adsorbate-free W(110), W atom (in F4W; bonded to 4 F, and to W of the surface) of the adsorbed product of the step WF5* → WF4* + F* (earlier: WF6 dissociates at its bond to F), coverage = 0.88/nm2 | r2SCAN+rVV10 (remark: the product may have lower forms) | minimum W–F bond length: 1.85 Å | longest W–F bond length: 1.99 Å | W–W bond length to the surface: 2.51 Å | vertical offset Δz from the highest non-H atom of the pre-adsorption surface: 2.1 Å